Simulation summary

bare TiN(100), reaction Ru(tmm)(CO)3 → Ru(tmm)(CO)2* + CO* (Ru(tmm)(CO)3 = tricarbonyl(trimethylenemethane)ruthenium) at a full inhibitor layer of dichlorodimethylsilane (bound by SiMe2Cl2 → SiC2H6Cl* + Cl*; 1.7 per nm²), 1.78 nm² cell, gas at 10 Pa
functional: transition-state theory on r²SCAN+rVV10
remark: not checked against measurements; a higher saddle may lie on the way; its electronic state is in doubt; no saddle was found; the product can fall back, so it assumes a further step that takes 1 s; the products lie above the transition state; with estimated vibrations
log10(net TOF / s⁻¹) at 150 °C, without competing reactions: -11.8
log10(net TOF / s⁻¹) at 250 °C, without competing reactions: -12.1
log10(net TOF / s⁻¹) at 350 °C, without competing reactions: -12.3

amorphous HfO2 with 6.7 OH per nm², reaction HfCl4 → HfCl3* + Cl* at a full inhibitor layer of butanoic acid (bound by nPrCOOH + OH* → C4H7O2* + H2O; 5.0 per nm²), 1.19 nm² cell, gas at 10 Pa
functional: transition-state theory on r²SCAN+rVV10
remark: not checked against measurements; from a constrained structure, not a true saddle; in the adsorbed product the ligand only bridges to the surface; one patch of a glass that a learned potential made; other bonds change too; the inhibitors move aside, over an unknown barrier; the product can fall back, so it assumes a further step that takes 1 s; the top may be a constrained point on the way into the layer; the top of the way in, as none of the reaction's own was located; with estimated vibrations
log10(net TOF / s⁻¹) at 150 °C, without competing reactions: -9.2
log10(net TOF / s⁻¹) at 250 °C, without competing reactions: -7.7
log10(net TOF / s⁻¹) at 350 °C, without competing reactions: -7.6

clean Cu(111), reaction Ru(EtCp)2 → C14H17Ru* + H* (by C-H scission; Ru(EtCp)2 = bis(ethylcyclopentadienyl)ruthenium) at a full inhibitor layer of thiophene (bound by thiophene → C4H3S* + ½ H2; 4.7 per nm²), 1.48 nm² surface unit cell, gas-phase pressure of 10 Pa
functional: transition-state theory on r²SCAN+rVV10
remark: not checked against measurements; a higher saddle may lie on the way; an unconfirmed saddle; assumes that the H is carried off; the inhibitors move aside, over an unknown barrier; with estimated vibrations
log10(net TOF / s⁻¹) at 150 °C, without competing reactions: -23.9
log10(net TOF / s⁻¹) at 250 °C, without competing reactions: -19.4
log10(net TOF / s⁻¹) at 350 °C, without competing reactions: -16.4

clean Ru(0001), reaction C4H11OSi* → CH2* + C3H9OSi* at a full inhibitor layer of methoxytrimethylsilane (bound by SiMe3(OMe) → SiC4H11O* + ½ H2; 2.5 per nm²), 1.57 nm² supercell
functional: transition-state theory on rev-vdW-DF2//r²SCAN+rVV10
remark: r2SCAN+rVV10 missed its lab check on layers' densities and losses; an unconfirmed saddle; faster ways of decomposing weren't searched; some of the layer's molecules broke further as it was packed; the product can fall back, so it assumes a further step that takes 1 s; the products may lie far above their lowest places; with estimated vibrations
log10(net TOF / s⁻¹) at 150 °C, without competing reactions: 6.9
log10(net TOF / s⁻¹) at 250 °C, without competing reactions: 5.6
log10(net TOF / s⁻¹) at 350 °C, without competing reactions: 4.7
log10(net TOF / s⁻¹) at 450 °C, without competing reactions: 4.0

alpha-cristobalite SiO2(101) with 4.9 surface Si-H sites/nm², reaction Si-H* + HfCp(NMe2)3 → Si-NMe2* + HfH(C5H5)(NMe2)2 (HfCp(NMe2)3 = (cyclopentadienyl)tris(dimethylamido)hafnium), 1.63 nm² surface unit cell, gas-phase pressure of 10 Pa
functional: transition-state theory on optB88-vdW//r²SCAN+rVV10
remark: r2SCAN+rVV10 missed its lab check on sticking probabilities
log10(net TOF / s⁻¹) at 150 °C, without competing reactions: -5.6
log10(net TOF / s⁻¹) at 250 °C, without competing reactions: -5.4
log10(net TOF / s⁻¹) at 350 °C, without competing reactions: -5.3
log10(net TOF / s⁻¹) at 450 °C, without competing reactions: -5.1

wurtzite CoO(0001) with 5.7 bridging OH per nm² (a model of cobalt's native oxide), carrying the product of RuCp2 → C10H9Ru* + H* (by C-H scission, and then H2O leaves to the gas, taking the surface's OH with it), reaction Ru(C5H5)(C5H4)* + H2 → RuH(C5H4)* + CpH, 1.40 nm² cell, gas at 10 Pa
functional: transition-state theory on r²SCAN+rVV10
remark: not checked against measurements; the precursor's own reaction is doubtful
log10(net TOF / s⁻¹) at 150 °C, without competing reactions: -25.0
log10(net TOF / s⁻¹) at 250 °C, without competing reactions: -18.8
log10(net TOF / s⁻¹) at 350 °C, without competing reactions: -14.5
log10(net TOF / s⁻¹) at 450 °C, without competing reactions: -11.5

hydroxylated monoclinic ZrO2(-111), with 4.5 bridging OH per nm², carrying the product of Ru(chd)(CO)3 → Ru(chd)(CO)2* + CO, reaction Ru(chd)(CO)2* + H2 → Ru(chd)(CO)2(H2) (which leaves the surface), 1.33 nm² cell, gas at 10 Pa
functional: transition-state theory on optB88-vdW//r²SCAN+rVV10
remark: not checked against measurements
log10(net TOF / s⁻¹) at 150 °C, without competing reactions: -4.1
log10(net TOF / s⁻¹) at 250 °C, without competing reactions: -2.4
log10(net TOF / s⁻¹) at 350 °C, without competing reactions: -1.3
log10(net TOF / s⁻¹) at 450 °C, without competing reactions: -0.5

clean W(110), reaction [C4H9S]* + ZrCp(NMe2)3 → NMe2* + [C4H9S]Zr(C5H5)(NMe2)2 (ZrCp(NMe2)3 = (cyclopentadienyl)tris(dimethylamido)zirconium) at a full inhibitor layer of butanethiol (bound by BuSH → C4H9S* + ½ H2; 6.1 per nm²), 1.48 nm² surface unit cell, gas-phase pressure of 10 Pa
functional: transition-state theory on r²SCAN+rVV10
remark: not checked against measurements; an inhibitor lifts off the surface, over an unknown barrier; from a constrained structure, not a true saddle; the final products' energy is unknown; with estimated vibrations
log10(net TOF / s⁻¹) at 150 °C, without competing reactions: -105.2
log10(net TOF / s⁻¹) at 250 °C, without competing reactions: -86.5
log10(net TOF / s⁻¹) at 350 °C, without competing reactions: -73.7